DFT results

Task: estimate the WC result for the (010) surface of TiPdSi2 (P21/m, No. 11) (3.5 Å film).
Answer: specific surface energy 1.6 J/m^2

Task: estimate the optB86b-vdW result for the (001) surface of rutile SnO2 (P42/mnm, No. 136) (4.9 Å film) (remark: doubtful: it includes the strain energy of another functional's geometry).
Answer: specific surface energy 2.3 J/m^2

Q: What does PBEsol give for the (010) surface of Ag2PdSn (P21/m, No. 11) (7.0 Å film)?
A: The specific surface energy is 1.0 J/m^2.

Q: What does PET-OMat-S (machine-learned potential) give for the (100) surface of GaAl4P5 (I-4, No. 82) (17.3 Å film)?
A: The specific surface energy is 1.4 J/m^2.

Task: estimate the PBEsol result for the (10-10) surface of PdAu (R-3m, No. 166) (4.9 Å film).
Answer: specific surface energy 1.6 J/m^2

Task: estimate the r2SCAN result for the (11-20) surface of FeNiTe2 (P-3m1, No. 164) (7.8 Å film) (remark: doubtful: it includes the strain energy of another functional's geometry).
Answer: specific surface energy 0.4 J/m^2

Q: What does PBE give for the (100) surface of TiGeSb (P4/nmm, No. 129) (9.2 Å film) (remark: doubtful: it includes the strain energy of another functional's geometry)?
A: The specific surface energy is 1.2 J/m^2.

Q: What does PBEsol give for the (110) surface of AlN (F-43m) (9.3 Å film) (remark: doubtful: it includes the strain energy of another functional's geometry)?
A: The specific surface energy is 2.4 J/m^2.

Task: estimate the PBE result for the (0001) surface of C40 TaSi2 (6.6 Å film).
Answer: specific surface energy 2.3 J/m^2

Q: What does PBEsol give for the (110) surface of zinc-blende GaSb (F-43m) (6.5 Å film)?
A: The specific surface energy is 0.6 J/m^2.

Q: What does PBEsol give for the (010) surface of orthorhombic CsPbBr3 (Pnma, No. 62) (4.5 Å film)?
A: The specific surface energy is 0.1 J/m^2.

Experiment gives SiO2 (phase not stated) a mean surface energy of 0.287 J/m².
Q: What does PBEsol give for the (100) surface of SiO2 (Pna21, No. 33) (5.1 Å film) (remark: doubtful: it includes the strain energy of another functional's geometry)?
A: The specific surface energy is 0.7 J/m^2.